(112̄0)-oriented GaAuZr₄N₂ surface (P6̄m2), 4.9 Å thick film
functional: r²SCAN
density of states within about 0.2 eV of the Fermi energy: 0.606 states/eV per atom

(0001)-oriented Al₂Pt₃ surface (P6₃/mmc), 6.5 Å thick film
functional: r²SCAN
remark: doubtful
density of states within about 0.2 eV of the Fermi energy: 0.330 states/eV per atom

(010)-oriented GaNi₂S₃ surface (Cc), 16.2 Å thick film
functional: vdW-DF3-opt2
density of states within about 0.2 eV of the Fermi energy: 0.771 states/eV per atom

(001)-oriented Ni₂Co₅ surface (C2/m), 16.2 Å thick film
functional: AM05
density of states within about 0.2 eV of the Fermi energy: 1.142 states/eV per atom
spin polarization near EF: -70.01 %
maximum atom-resolved spin moment: 1.966 μ_B

(100)-oriented CuAg₇ surface (Cmmm), 11.7 Å thick film
functional: HSE06
density of states within about 0.2 eV of the Fermi energy: 0.215 states/eV per atom

(112̄0)-oriented SnInSb surface (P3m1), 6.4 Å thick film
functional: rMS-RPBEl
density of states within about 0.2 eV of the Fermi energy: 0.298 states/eV per atom

(110)-oriented ScCaSe₂ surface (P4/mmm), 14.0 Å thick film
functional: HSE06
density of states within about 0.2 eV of the Fermi energy: 0.327 states/eV per atom

(110)-oriented Sn₃AuNi surface (P2₁/c), 9.2 Å thick film
functional: r²SCAN
density of states within about 0.2 eV of the Fermi energy: 0.353 states/eV per atom

MgPtAgGa (F-43m), (110) surface, 11.1 Å film
functional: BLYP
density of states within about 0.2 eV of the Fermi energy: 0.337 states/eV per atom

Cu2SnBi (P-3m1), (10-10) surface, 3.7 Å film
functional: PBEsol
density of states within about 0.2 eV of the Fermi energy: 0.475 states/eV per atom

Ta3Cr, (110) film, about 9 Å thick, with Mn for the outermost Cr
functional: r²SCAN
density of states within about 0.2 eV of the Fermi energy: 0.963 states/eV per atom

Rh₃YP (I4mm)
functional: HSE06
density of states within about 0.2 eV of the Fermi energy: 0.332 states/eV per atom

(101̄0)-oriented Mg₂Ba surface (P6₃/mmc), 17.0 Å thick film
functional: HSE06
density of states within about 0.2 eV of the Fermi energy: 0.668 states/eV per atom

SnNiPdTi (F4̄3m)
functional: HSE06
density of states within about 0.2 eV of the Fermi energy: 0.406 states/eV per atom
mean Fermi speed: 4.737 10⁵ m/s

AlRh₅, thin film exposing the (101) face, roughly 11 Å in thickness, a {331} face of the cubic parent, outermost rhodium substituted with copper
functional: HSEsol
density of states within about 0.2 eV of the Fermi energy: 0.660 states/eV per atom

(100)-oriented Ga₂ZnMgSr surface (I4̄m2), 8.7 Å thick film
functional: HSE12s
density of states within about 0.2 eV of the Fermi energy: 0.441 states/eV per atom